Computed values

With LDA on r2SCAN+rVV10 geometries, we obtain for an unsupported (111) nanosheet comprising 5 cationic layers of orthorhombic Pca21-HfO2 (in-plane lattice biaxially strained by -3%, c is the polar axis, negative face decorated with H⁺ and positive face with OH⁻, each at 1 per 42 Å²) (remark: not checked against measurements; rough, as the bare film leaves this phase) a ΔE per surface charge pair added by H2O uptake, vs. the bare slab (negative if favorable) of -2.260 eV.
With one-shot HSE06 on r2SCAN+rVV10 orbitals and geometries, we obtain for a freestanding ZrO2 thin film with (111) surfaces and 5 cation layers derived from the cubic P-43m structure (double-sided H2O adsorption, 4 per side per 45 Å² cell) (remark: the same calculation in r2SCAN+rVV10 missed its lab check; the film left that phase as it relaxed, and what it became depends on the search; the bare film was held to its symmetry) an adsorption energy per H2O relative to the bare film (negative if favorable) of -0.976 eV.
With r2SCAN+rVV10, we obtain for an unsupported (001) nanosheet comprising 6 cationic layers of orthorhombic Pca21-Hf0.5Zr0.5O2 (polar c axis, alternating Hf/Zr planes, Cl⁻ and H⁺ added to the positive and negative faces respectively, 1 of each per 26 Å² surface cell) (remark: not checked against measurements; rough, as the bare film leaves this phase) a ΔE per surface charge pair added by HCl uptake, vs. the bare slab (negative if favorable) of -1.834 eV.
Calculations on a free-standing (0001) film of 4 cation layers cut from wurtzite (P63mc) ZnO (2×2 cell, with 2 × (F⁻ added on the positive face and H⁺ added on the negative face) per 36 Å² cell) with one-shot HSE06 on r2SCAN+rVV10 orbitals and geometries (remark: not checked against measurements; rough, as the bare film leaves this phase) yield a ΔE per surface charge pair added by HF uptake, vs. the bare slab (negative if favorable) of -2.019 eV.